Relaxed structures from a DFT study of SiH2I adsorbed on Si-terminated tetragonal WSi2(112) precovered with 4.0 N(CH3)2 per nm²

They can include metastable forms and reference structures, such as a clean host or a free molecule. Learned potentials proposed many of the starting structures, and made any amorphous part.

A slab (C10H32IN5Si61W24), relaxed in rev-vdW-DF2 with the first 48 atoms held:
133
Lattice="12.8777 0 0 -3.2607 9.6582 0 0 0 25" pbc="T T F"
Si 3.079 3.092 6
Si 9.518 3.092 6
Si -0.154 6.311 6
Si 6.285 6.311 6
Si 3.051 9.531 6
Si 9.49 9.531 6
Si 5.51 2.3 6.67
Si 11.949 2.3 6.67
Si 2.276 5.519 6.67
Si 8.715 5.519 6.67
Si -0.957 8.739 6.67
Si 5.482 8.739 6.67
W 1.479 1.485 7.322
W 7.918 1.485 7.322
W 4.685 4.705 7.322
W 11.124 4.705 7.322
W 1.451 7.924 7.322
W 7.89 7.924 7.322
Si 3.887 0.671 7.973
Si 10.326 0.671 7.973
Si 0.654 3.89 7.973
Si 7.093 3.89 7.973
Si 3.86 7.109 7.973
Si 10.299 7.109 7.973
Si 3.085 3.098 8.643
Si 9.524 3.098 8.643
Si -0.148 6.317 8.643
Si 6.29 6.317 8.643
Si 3.057 9.537 8.643
Si 9.496 9.537 8.643
W 5.493 2.283 9.294
W 11.932 2.283 9.294
W 2.26 5.503 9.294
W 8.699 5.503 9.294
W -0.973 8.722 9.294
W 5.465 8.722 9.294
Si 1.462 1.468 9.946
Si 7.901 1.468 9.946
Si 4.668 4.688 9.946
Si 11.107 4.688 9.946
Si 1.435 7.907 9.946
Si 7.874 7.907 9.946
Si 3.893 0.676 10.616
Si 10.332 0.676 10.616
Si 0.66 3.896 10.616
Si 7.099 3.896 10.616
Si 3.866 7.115 10.616
Si 10.304 7.115 10.616
W 3.082 3.095 11.255
W 9.523 3.069 11.287
W -0.152 6.315 11.262
W 6.289 6.319 11.255
W 3.057 9.532 11.25
W 9.48 9.546 11.291
Si 5.5 2.304 11.891
Si 11.939 2.313 11.923
Si 2.28 5.523 11.882
Si 8.725 5.516 11.879
Si -0.953 8.739 11.876
Si 5.459 8.752 11.87
Si 1.49 1.467 12.735
Si 7.887 1.468 12.693
Si 7.887 7.891 12.732
Si 4.642 4.657 12.769
Si 11.129 4.678 12.819
Si 1.427 7.887 12.793
W 3.905 0.681 13.122
W 10.327 0.695 13.225
W 0.706 3.927 13.154
W 7.114 3.908 13.153
W 3.887 7.125 13.153
W 10.316 7.145 13.153
Si 6.256 6.16 13.848
Si 3.031 9.477 13.843
Si 3.089 3.011 13.875
Si 9.477 3.182 13.858
Si -0.172 6.258 13.872
Si 9.493 9.475 13.906
Si 5.819 8.424 14.38
Si 5.739 2.151 14.538
Si 2.443 5.488 14.518
Si 8.848 5.613 14.542
Si -0.762 8.657 14.477
Si -0.45 2.147 14.57
Si 9.382 1.261 15.45
H 7.928 1.213 15.726
H -0.935 4.409 16.138
H 1.92 1.161 16.221
N -0.77 8.784 16.223
N 5.612 2.098 16.29
N -0.616 2.329 16.302
N 2.502 5.5 16.253
N 8.807 5.57 16.269
H 3.644 7.256 16.278
H 7.467 3.958 16.374
H 4.891 4.082 16.356
H 10.134 7.194 16.459
H 6.165 0.078 16.599
H 1.386 3.746 16.575
H -0.255 6.784 16.643
H 3.607 0.889 16.684
H 9.969 1.804 16.691
H 12.611 0.314 16.841
C 2.589 0.478 16.765
C -1.119 3.584 16.843
C 5.056 3.221 17.021
H 10.671 3.535 17.032
C 8.002 4.647 17.041
C 3.269 6.495 16.973
I 6.271 8.325 17.012
C 1.844 4.569 17.14
C 9.606 6.463 17.088
C -0.182 7.783 17.096
C 6.008 1.009 17.166
C 12.362 1.28 17.305
H 0.888 7.986 17.294
H 4.086 2.94 17.471
H 4.135 6.04 17.491
H 6.95 1.237 17.702
H 8.632 4.046 17.726
H 1.064 5.082 17.733
H 7.265 5.198 17.655
H 10.349 5.895 17.68
H 2.651 6.995 17.743
H 2.286 0.47 17.826
H 5.72 3.538 17.845
H -0.623 3.814 17.8
H 8.963 7.019 17.795
H 5.23 0.817 17.928
H 11.418 1.157 17.864
H 2.563 4.144 17.864
H 0.275 1.531 18.036
H -0.709 7.763 18.069

A slab (C10H32IN5Si61W24), relaxed in rev-vdW-DF2 with the first 48 atoms held:
133
Lattice="12.8777 0 0 -3.2607 9.6582 0 0 0 25" pbc="T T F"
Si 3.079 3.092 6
Si 9.518 3.092 6
Si -0.154 6.311 6
Si 6.285 6.311 6
Si 3.051 9.531 6
Si 9.49 9.531 6
Si 5.51 2.3 6.67
Si 11.949 2.3 6.67
Si 2.276 5.519 6.67
Si 8.715 5.519 6.67
Si -0.957 8.739 6.67
Si 5.482 8.739 6.67
W 1.479 1.485 7.322
W 7.918 1.485 7.322
W 4.685 4.705 7.322
W 11.124 4.705 7.322
W 1.451 7.924 7.322
W 7.89 7.924 7.322
Si 3.887 0.671 7.973
Si 10.326 0.671 7.973
Si 0.654 3.89 7.973
Si 7.093 3.89 7.973
Si 3.86 7.109 7.973
Si 10.299 7.109 7.973
Si 3.085 3.098 8.643
Si 9.524 3.098 8.643
Si -0.148 6.317 8.643
Si 6.29 6.317 8.643
Si 3.057 9.537 8.643
Si 9.496 9.537 8.643
W 5.493 2.283 9.294
W 11.932 2.283 9.294
W 2.26 5.503 9.294
W 8.699 5.503 9.294
W -0.973 8.722 9.294
W 5.465 8.722 9.294
Si 1.462 1.468 9.946
Si 7.901 1.468 9.946
Si 4.668 4.688 9.946
Si 11.107 4.688 9.946
Si 1.435 7.907 9.946
Si 7.874 7.907 9.946
Si 3.893 0.676 10.616
Si 10.332 0.676 10.616
Si 0.66 3.896 10.616
Si 7.099 3.896 10.616
Si 3.866 7.115 10.616
Si 10.304 7.115 10.616
W 3.083 3.098 11.254
W 9.523 3.097 11.255
W -0.151 6.314 11.256
W 6.29 6.316 11.262
W 3.058 9.541 11.274
W 9.498 9.535 11.253
Si 5.51 2.309 11.892
Si 11.94 2.311 11.898
Si 2.281 5.52 11.889
Si 8.718 5.519 11.883
Si -0.96 8.736 11.877
Si 5.47 8.743 11.895
Si 1.471 1.458 12.748
Si 7.908 1.463 12.776
Si 4.663 4.673 12.79
Si 11.102 4.662 12.801
Si 1.421 7.896 12.793
Si 7.868 7.892 12.757
W 3.894 0.691 13.131
W 10.351 0.682 13.131
W 7.131 3.919 13.148
W 0.691 3.916 13.159
W 3.867 7.121 13.156
W 10.314 7.126 13.151
Si 9.472 9.457 13.845
Si 3.057 3.032 13.863
Si 9.503 3.005 13.873
Si 6.247 6.249 13.871
Si -0.19 6.259 13.853
Si 3.015 9.477 13.894
Si -0.605 2.144 14.51
Si 5.577 2.298 14.47
Si 8.844 5.512 14.516
Si 2.347 5.568 14.538
Si 5.76 8.615 14.511
Si -0.795 8.678 14.489
H 8.192 1.038 16.162
H 2.199 1.169 16.245
N 8.808 5.467 16.25
N -0.825 8.731 16.236
N 5.727 8.742 16.249
N 12.162 2.081 16.257
H -1.357 4.09 16.34
N 2.308 5.567 16.273
H 7.662 3.712 16.384
H 3.702 7.134 16.382
H 10.014 7.179 16.441
H 12.683 0.048 16.532
H 1.026 3.908 16.477
Si 4.876 3.085 16.584
H 5.192 4.545 16.609
H -0.485 6.683 16.58
H 6.573 6.86 16.652
H 3.414 2.922 16.791
C 8.32 0.21 16.878
C 2.582 0.364 16.887
C 11.427 3.152 16.909
H 10.995 0.443 16.962
C 12.033 0.819 16.974
H 10.348 2.906 16.979
C 8.092 4.486 17.037
H 3.64 0.574 17.135
C 1.496 4.687 17.092
C 9.539 6.414 17.07
C 3.125 6.479 17.051
C -0.367 7.651 17.085
C 6.214 7.751 17.187
H 0.7 7.779 17.346
H 4.058 9.585 17.26
H 7.274 4.948 17.619
H 0.708 5.248 17.627
H 8.904 0.593 17.736
H 3.826 5.918 17.695
H 10.318 5.896 17.661
H 2.505 7.112 17.714
H 2.012 0.379 17.835
H 8.764 3.993 17.763
H 8.865 6.918 17.787
H 7.056 8.156 17.781
H -1.071 3.32 17.934
H 2.118 4.19 17.859
H 5.43 7.443 17.901
H 12.348 0.958 18.024
H -0.942 7.627 18.029
I 5.772 2.242 18.791

A slab (C10H32IN5Si61W24), relaxed in rev-vdW-DF2 with the first 48 atoms held:
133
Lattice="12.8777 0 0 -3.2607 9.6582 0 0 0 25" pbc="T T F"
Si 3.079 3.092 6
Si 9.518 3.092 6
Si -0.154 6.311 6
Si 6.285 6.311 6
Si 3.051 9.531 6
Si 9.49 9.531 6
Si 5.51 2.3 6.67
Si 11.949 2.3 6.67
Si 2.276 5.519 6.67
Si 8.715 5.519 6.67
Si -0.957 8.739 6.67
Si 5.482 8.739 6.67
W 1.479 1.485 7.322
W 7.918 1.485 7.322
W 4.685 4.705 7.322
W 11.124 4.705 7.322
W 1.451 7.924 7.322
W 7.89 7.924 7.322
Si 3.887 0.671 7.973
Si 10.326 0.671 7.973
Si 0.654 3.89 7.973
Si 7.093 3.89 7.973
Si 3.86 7.109 7.973
Si 10.299 7.109 7.973
Si 3.085 3.098 8.643
Si 9.524 3.098 8.643
Si -0.148 6.317 8.643
Si 6.29 6.317 8.643
Si 3.057 9.537 8.643
Si 9.496 9.537 8.643
W 5.493 2.283 9.294
W 11.932 2.283 9.294
W 2.26 5.503 9.294
W 8.699 5.503 9.294
W -0.973 8.722 9.294
W 5.465 8.722 9.294
Si 1.462 1.468 9.946
Si 7.901 1.468 9.946
Si 4.668 4.688 9.946
Si 11.107 4.688 9.946
Si 1.435 7.907 9.946
Si 7.874 7.907 9.946
Si 3.893 0.676 10.616
Si 10.332 0.676 10.616
Si 0.66 3.896 10.616
Si 7.099 3.896 10.616
Si 3.866 7.115 10.616
Si 10.304 7.115 10.616
W 3.082 3.095 11.255
W 9.523 3.069 11.286
W -0.152 6.315 11.262
W 6.289 6.319 11.255
W 3.057 9.532 11.25
W 9.479 9.546 11.291
Si 5.5 2.304 11.891
Si 11.939 2.314 11.922
Si 2.28 5.523 11.882
Si 8.725 5.516 11.879
Si -0.954 8.739 11.876
Si 5.459 8.752 11.87
Si 1.489 1.467 12.736
Si 7.887 1.468 12.693
Si 7.887 7.891 12.732
Si 4.642 4.657 12.769
Si 11.129 4.678 12.818
Si 1.427 7.887 12.792
W 3.906 0.681 13.123
W 10.326 0.697 13.226
W 0.706 3.927 13.154
W 7.115 3.908 13.153
W 3.887 7.125 13.154
W 10.315 7.145 13.153
Si 6.257 6.159 13.848
Si 3.03 9.476 13.843
Si 3.088 3.01 13.875
Si 9.478 3.18 13.857
Si -0.172 6.258 13.872
Si 9.492 9.475 13.906
Si 5.819 8.423 14.376
Si 5.743 2.149 14.538
Si 2.445 5.486 14.518
Si 8.85 5.609 14.543
Si -0.758 8.654 14.477
Si -0.452 2.148 14.569
Si 9.38 1.257 15.451
H 7.926 1.212 15.727
H -0.933 4.412 16.137
H 1.915 1.156 16.217
N -0.768 8.782 16.222
N 5.613 2.095 16.289
N -0.617 2.33 16.302
N 2.505 5.496 16.253
N 8.806 5.569 16.27
H 3.648 7.251 16.277
H 7.467 3.956 16.374
H 4.898 4.081 16.356
H 10.13 7.196 16.461
H 6.158 0.072 16.595
H 1.389 3.742 16.576
H -0.248 6.784 16.643
H 3.601 0.891 16.689
H 9.966 1.81 16.689
H 12.602 0.315 16.841
C 2.584 0.477 16.765
C -1.118 3.586 16.843
C 5.057 3.218 17.02
H 10.672 3.539 17.033
C 8.002 4.646 17.042
C 3.271 6.492 16.973
I 6.269 8.33 17.012
C 1.845 4.566 17.141
C 9.605 6.462 17.089
C -0.181 7.783 17.098
C 6.005 1.004 17.163
C 12.358 1.282 17.305
H 0.886 7.99 17.302
H 4.083 2.939 17.465
H 4.135 6.037 17.494
H 6.949 1.228 17.699
H 8.633 4.044 17.727
H 1.064 5.08 17.73
H 7.265 5.196 17.657
H 10.351 5.895 17.678
H 2.652 6.993 17.741
H 2.275 0.467 17.824
H 5.719 3.532 17.848
H -0.621 3.816 17.8
H 8.962 7.013 17.8
H 5.227 0.814 17.926
H 11.414 1.163 17.865
H 2.563 4.143 17.866
H 0.273 1.53 18.035
H -0.713 7.759 18.067

A slab (C10H32IN5Si61W24), relaxed in rev-vdW-DF2 with the first 48 atoms held:
133
Lattice="12.8777 0 0 -3.2607 9.6582 0 0 0 25" pbc="T T F"
Si 3.079 3.092 6
Si 9.518 3.092 6
Si -0.154 6.311 6
Si 6.285 6.311 6
Si 3.051 9.531 6
Si 9.49 9.531 6
Si 5.51 2.3 6.67
Si 11.949 2.3 6.67
Si 2.276 5.519 6.67
Si 8.715 5.519 6.67
Si -0.957 8.739 6.67
Si 5.482 8.739 6.67
W 1.479 1.485 7.322
W 7.918 1.485 7.322
W 4.685 4.705 7.322
W 11.124 4.705 7.322
W 1.451 7.924 7.322
W 7.89 7.924 7.322
Si 3.887 0.671 7.973
Si 10.326 0.671 7.973
Si 0.654 3.89 7.973
Si 7.093 3.89 7.973
Si 3.86 7.109 7.973
Si 10.299 7.109 7.973
Si 3.085 3.098 8.643
Si 9.524 3.098 8.643
Si -0.148 6.317 8.643
Si 6.29 6.317 8.643
Si 3.057 9.537 8.643
Si 9.496 9.537 8.643
W 5.493 2.283 9.294
W 11.932 2.283 9.294
W 2.26 5.503 9.294
W 8.699 5.503 9.294
W -0.973 8.722 9.294
W 5.465 8.722 9.294
Si 1.462 1.468 9.946
Si 7.901 1.468 9.946
Si 4.668 4.688 9.946
Si 11.107 4.688 9.946
Si 1.435 7.907 9.946
Si 7.874 7.907 9.946
Si 3.893 0.676 10.616
Si 10.332 0.676 10.616
Si 0.66 3.896 10.616
Si 7.099 3.896 10.616
Si 3.866 7.115 10.616
Si 10.304 7.115 10.616
W -0.152 6.313 11.247
W 3.085 3.101 11.255
W 9.527 3.099 11.265
W 6.287 6.318 11.259
W 3.054 9.536 11.26
W 9.496 9.535 11.261
Si 5.505 2.306 11.888
Si 11.949 2.303 11.893
Si 2.28 5.521 11.884
Si 8.703 5.536 11.892
Si -0.963 8.739 11.882
Si 5.493 8.729 11.887
Si 1.459 1.457 12.77
Si 7.903 1.476 12.757
Si 4.662 4.68 12.774
Si 11.11 4.676 12.768
Si 1.419 7.883 12.789
Si 7.852 7.888 12.832
W 3.899 0.681 13.142
W 10.342 0.687 13.139
W 7.115 3.907 13.137
W 0.689 3.918 13.151
W 3.874 7.137 13.154
W 10.327 7.133 13.158
Si -0.194 6.242 13.849
Si 2.989 9.523 13.844
Si 3.04 3.033 13.867
Si 9.509 3.038 13.872
Si 6.219 6.253 13.89
Si 9.462 9.48 13.859
Si -0.717 2.208 14.527
Si 5.516 2.382 14.484
Si 8.886 5.456 14.499
Si 2.343 5.607 14.522
Si -0.778 8.688 14.519
Si 5.385 8.963 14.507
N 8.692 5.468 16.239
N -0.684 8.552 16.247
N 5.322 9.161 16.238
N -0.724 2.228 16.277
N 2.29 5.573 16.251
H 8.689 7.575 16.286
H 7.404 9.474 16.322
H 4.033 0.396 16.372
H 11.074 4.045 16.383
H 0.839 4.064 16.355
H -1.945 6.87 16.423
H 0.535 0.55 16.493
H 8.36 3.388 16.46
H 3.861 6.951 16.482
H 3.218 9.168 16.461
Si 4.657 3.075 16.583
H 4.851 4.554 16.592
H 3.2 2.737 16.665
C 8.274 6.724 16.843
H 7.166 6.815 16.835
C 11.401 3.216 17.029
C 8.137 4.338 16.966
C 1.343 4.786 17.01
C 0.183 9.406 17.037
C 4.125 9.501 16.984
C 6.516 9.57 16.959
H 7.314 0.937 17.131
C 0.023 1.305 17.109
H 7.04 4.431 17.063
C 3.088 6.452 17.082
C -1.412 7.593 17.056
H 9.699 0.968 17.278
H 10.502 2.773 17.497
H 0.579 5.43 17.483
H 2.456 7.218 17.569
H 0.882 8.801 17.645
H 2.869 0.387 17.733
H 0.798 1.839 17.695
H -0.716 7.039 17.713
H -2.147 8.099 17.711
H 12.243 0.782 17.831
H -0.863 3.641 17.843
H 1.859 4.231 17.817
H 3.589 5.877 17.884
H 8.613 6.786 17.893
H 6.654 8.955 17.869
H 8.555 4.296 17.989
H 4.134 9.033 17.986
I 5.411 2.44 18.917

A slab (C10H30N5Si60W24), relaxed in rev-vdW-DF2 with the first 48 atoms held:
129
Lattice="12.8777 0 0 -3.2607 9.6582 0 0 0 25" pbc="T T F"
Si 3.079 3.092 6
Si 9.518 3.092 6
Si -0.154 6.311 6
Si 6.285 6.311 6
Si 3.051 9.531 6
Si 9.49 9.531 6
Si 5.51 2.3 6.67
Si 11.949 2.3 6.67
Si 2.276 5.519 6.67
Si 8.715 5.519 6.67
Si -0.957 8.739 6.67
Si 5.482 8.739 6.67
W 1.479 1.485 7.322
W 7.918 1.485 7.322
W 4.685 4.705 7.322
W 11.124 4.705 7.322
W 1.451 7.924 7.322
W 7.89 7.924 7.322
Si 3.887 0.671 7.973
Si 10.326 0.671 7.973
Si 0.654 3.89 7.973
Si 7.093 3.89 7.973
Si 3.86 7.109 7.973
Si 10.299 7.109 7.973
Si 3.085 3.098 8.643
Si 9.524 3.098 8.643
Si -0.148 6.317 8.643
Si 6.29 6.317 8.643
Si 3.057 9.537 8.643
Si 9.496 9.537 8.643
W 5.493 2.283 9.294
W 11.932 2.283 9.294
W 2.26 5.503 9.294
W 8.699 5.503 9.294
W -0.973 8.722 9.294
W 5.465 8.722 9.294
Si 1.462 1.468 9.946
Si 7.901 1.468 9.946
Si 4.668 4.688 9.946
Si 11.107 4.688 9.946
Si 1.435 7.907 9.946
Si 7.874 7.907 9.946
Si 3.893 0.676 10.616
Si 10.332 0.676 10.616
Si 0.66 3.896 10.616
Si 7.099 3.896 10.616
Si 3.866 7.115 10.616
Si 10.304 7.115 10.616
W 3.085 3.092 11.245
W 9.512 3.1 11.261
W -0.152 6.316 11.262
W 6.29 6.311 11.271
W 3.055 9.538 11.26
W 9.5 9.535 11.263
Si 5.515 2.303 11.871
Si 11.941 2.313 11.887
Si 2.275 5.521 11.876
Si 8.718 5.516 11.884
Si -0.962 8.736 11.88
Si 5.477 8.748 11.883
Si 1.474 1.456 12.758
Si 7.907 1.457 12.781
Si 4.656 4.678 12.768
Si 11.095 4.66 12.817
Si 1.429 7.894 12.781
Si 7.871 7.9 12.778
W 10.353 0.691 13.132
W 0.69 3.914 13.149
W 3.869 7.121 13.143
W 3.915 0.693 13.15
W 7.123 3.928 13.19
W 10.312 7.121 13.161
Si 3.058 3.048 13.839
Si 9.513 3.021 13.883
Si -0.173 6.246 13.864
Si 6.239 6.284 13.875
Si 3.053 9.458 13.871
Si 9.483 9.467 13.865
Si 5.576 2.286 14.337
Si -0.646 2.177 14.495
Si 2.427 5.484 14.504
Si 8.826 5.54 14.537
Si -0.734 8.621 14.494
Si 5.697 8.674 14.502
H 8.003 1.099 16.13
H 2.066 1.119 16.227
N -0.734 2.21 16.243
N 2.527 5.361 16.233
N -0.694 8.726 16.244
N 5.646 8.853 16.243
H -0.946 4.307 16.263
N 8.726 5.516 16.274
H 1.417 3.574 16.405
H 7.284 3.985 16.366
H 3.73 7.079 16.369
H 12.229 0.122 16.547
H 10.113 7.087 16.476
H -0.161 6.716 16.612
H 6.711 7.092 16.655
C 8.159 0.281 16.85
C 2.581 0.385 16.864
C 11.657 3.429 16.869
H 3.614 0.754 17.044
C 11.867 1.033 17.047
H 10.552 3.416 16.965
C 2.058 4.23 17.01
C 7.909 4.591 17.038
C 3.398 6.236 16.992
C 9.554 6.377 17.102
C -0.117 7.703 17.097
H 10.785 0.913 17.237
C 6.25 7.937 17.187
H 3.901 9.604 17.212
H 4.294 5.689 17.348
H 0.947 7.916 17.326
H 2.913 3.63 17.387
H 8.535 3.907 17.645
H 8.706 0.696 17.717
H 7.243 5.135 17.737
H 10.276 5.786 17.699
H 2.057 0.347 17.837
H 8.932 6.954 17.813
H 7.042 8.439 17.777
H -0.789 3.548 17.879
H 1.48 4.573 17.889
H 2.876 6.636 17.884
H 5.51 7.539 17.907
H 12.382 1.113 18.023
H -0.664 7.645 18.057
